Computed values

Compound & System & Method & Remark & Result \\
\hline
O-deficient site (V_O) with added H close to the a-HfO$_{2}$/a-In$_{3}$GaZn$_{2}$O$_{8}$ interface & 0.5 Å into the amorphous In3GaZn2O8 from interface 2 & HISS & one site in one model; the glass itself may hold the carrier; the passivant doesn't stay bonded at the defect; includes a wider rearrangement of the stack; the same calculation in HSE06 missed its lab check & transition level above valence band of amorphous In3GaZn2O8 (+3/+1) 3.15 eV \\
V_O defect in the interface region of a-Al$_{2}$O$_{3}$ on a-In$_{3}$GaZn$_{2}$O$_{8}$ & 5.4 Å into the amorphous In3GaZn2O8 from interface 1, at a site bonded to 3 In + 1 Zn & r²SCAN & one site in one model; one charge is only metastable; the glass itself may hold the carrier; a nearby site is lower; a lower state of another sort isn't counted; a charge may be bound only by the small cell; a lower structure may be missing; the same calculation in HSE06 missed its lab check & transition level above valence band of amorphous In3GaZn2O8 (+2/+1) 1.50 eV \\